Simulation summary

According to LAK, TiVO4 [I-4m2, tetragonal] (biaxial ε_∥ = -1.5%, (001) plane) has a total magnetic moment per atom of 0.2 μB per atom.
According to TPSS, Co2PtAl3 [P3m1, trigonal] has a total magnetic moment per atom of 0.6 μB per atom.
According to r2SCAN+rVV10, V3S5Se [P3m1, trigonal] has a total magnetic moment per atom of 0.3 μB per atom.
At the hybrid DFT (HSE06) level, Ti4MnAg3 [P4/mmm] shows a total magnetic moment per atom of 0.3 μB per atom.